{"compound": "Bi2Sb2PoSe2", "space_group": "R-3m", "method": "r²SCAN+D4", "formation energy [eV/atom]": -0.20}